Computed values

compound  space group  case  method  remark  result
HgTi₃  Pm3̄m  -  PBE+SOC  doubtful  mean carrier speed at the Fermi energy 2.338 10⁵ m/s
TiOs  Pm-3m  on the lattice of HfOs  DFT-r2SCAN  doubtful  mean carrier speed at the Fermi energy 5.112 10⁵ m/s
HfTiSi₂  Cmmm  -  DFT-PBEsol  doubtful  mean carrier speed at the Fermi energy 4.046 10⁵ m/s
MoSiC₂  P3m1  -  WC  -  mean carrier speed at the Fermi energy 3.419 10⁵ m/s
Ru3Ir  Pmm2  +3% biaxial strain in the (001) plane  revTPSS  doubtful  mean carrier speed at the Fermi energy 5.027 10⁵ m/s
AgIn  P3m1  -  DFT-PBEsol  -  mean carrier speed at the Fermi energy 9.446 10⁵ m/s
α-Ta₂C  -  biaxially strained by -2.4% in the (0001) plane  DFT-PBE  doubtful  mean carrier speed at the Fermi energy 3.654 10⁵ m/s
Au₃Cu  Pm3̄m  uniaxially strained by +2% along [001], zero transverse strain  WC  -  mean carrier speed at the Fermi energy 8.307 10⁵ m/s
HfZrN₂  P6̄m2  biaxially strained by +2.25% in the (101̄0) plane  vdW-DF-C09  doubtful  mean carrier speed at the Fermi energy 4.754 10⁵ m/s
LuIn₃  Pm3̄m  -  DFT-PBEsol  doubtful  mean carrier speed at the Fermi energy 7.275 10⁵ m/s
PbSiGe₂  P3m1  biaxially strained by -0.75% in the (0001) plane  DFT (LDA)  doubtful  mean carrier speed at the Fermi energy 4.849 10⁵ m/s
InTlNSb  P3m1  -  r2SCAN+rVV10  doubtful  mean carrier speed at the Fermi energy 6.349 10⁵ m/s
TiCo2Hg  Fm-3m  on the lattice of TiCo2Sn  DFT (LDA)  -  mean carrier speed at the Fermi energy 3.053 10⁵ m/s; max. atomic spin moment m_s 0.000 μ_B
Pd2AgLi  Fm-3m  on the lattice of Pd2AgCu  DFT-r2SCAN  -  mean carrier speed at the Fermi energy 4.215 10⁵ m/s
CoCu  Pmmn  on the lattice of PtCu  DFT-PBEsol  doubtful  mean carrier speed at the Fermi energy 2.713 10⁵ m/s
MgAu3  Pm-3m  -  SCAN  doubtful  mean carrier speed at the Fermi energy 10.49 10⁵ m/s